Calculated properties

tetragonal Ba2FeTaO6 (barium iron tantalate) (P4/mmm), -1.6% biaxial strain in the (001) plane by GAM (remark: not the ground state) -> total magnetic moment per atom 0.46 μB/atom
rhombohedral PbCdSTe (R3m), at 1 GPa by HSE06 -> unit-cell edge length a 4.229 Å, unit-cell parameter c 41.26 Å, density 7.471 g/cm3, average nearest-neighbor distance 2.932 Å, shortest Cd nearest-neighbour distance 2.795 Å, longest Cd–neighbour distance in the first coordination sphere 3.026 Å
α-NbO2 (I41/a), at 1.5 GPa by HSE06 -> unit-cell edge length a 13.68 Å, unit-cell parameter c 5.930 Å, density 5.982 g/cm3, average nearest-neighbor distance 1.944 Å, shortest O nearest-neighbour distance 1.911 Å, longest O–neighbour distance in the first coordination sphere 2.162 Å [measured: NbO2 (low-temperature tetragonal, I41/a) at ambient pressure: a = 13.7, c = 5.987 Å (298 K); NbO2 (tetragonal, I41/a) at ambient pressure: density = 5.9 g/cm³ (theoretical density)]
hexagonal iron monogermanide (P6/mmm) by LDA -> total magnetic moment per atom 0.59 μB/atom [measured: FeGe (B20, P213): saturation moment per atom = 0.5 μB (bulk, field-saturated helimagnet)]
Pt3AuZn4 (P4/mmm) by r²SCAN -> volume per atom 14.6 Å3/atom
orthorhombic HfVNi4 (Pmmn), on the lattice of VMoNi4 by mTASK -> DOS near E_F (about ±0.4 eV) 0.729 states/eV per atom
C18H10Cl2N2O4 (P21/c), at 6 GPa by rVV10 (remark: without LO-TO splitting) -> ω_max(Γ) 3228 1/cm
rhombohedral Hf3Zr3PtLi (R3) by PBEsol -> single-crystal elastic constant C33 118.9 GPa, single-crystal elastic constant C44 39.42 GPa, Poisson's ratio (Hill) 0.430, polycrystalline longitudinal sound velocity 3.538 km/s, transverse wave speed c_T in a polycrystalline solid 1.242 km/s, elastic Debye temperature θ_D 155.6 K